Compound; Case; Method; Remark; Result
reaction Mo((CH3)3CN)2(N(CH3)2)2* → Mo(CH3C(CH2)(CH3)N)((CH3)3CN)(N(CH3)2)2* + H* on Mo(110) precovered with 9.1 NH per nm²; surface cell area 1.75 nm²; r²SCAN+rVV10//rev-vdW-DF2; "the same calculation in rev-vdW-DF2 missed its lab check on clean surfaces' barriers; it may split as it lands; the layer rearranges into a higher form than its reference, and a lower one may exist; getting through the layer probably has a higher barrier"; forward activation barrier from the adsorbed reactant 0.04 eV
surface reaction BH2Cl_ads → BHCl_ads + H_ads on single-crystal Ru(0001); -; RPBE//rev-vdW-DF2; -; "forward activation barrier from the adsorbed reactant 0.19 eV; energy of the activated complex relative to the reactant in the gas phase -1.59 eV"
surface reaction COH_ads → CO_ads + H_ads on single-crystal Rh(211); -; optB88-vdW//rev-vdW-DF2; the same calculation in rev-vdW-DF2 missed its lab check; forward activation barrier from the adsorbed reactant 0.30 eV